Computed values

compound  space group  functional  real dielectric function ε1(633 nm)  imaginary part of the relative permittivity at 633 nm
SrAu3Sn2  C2/m  r²SCAN  -7.3  22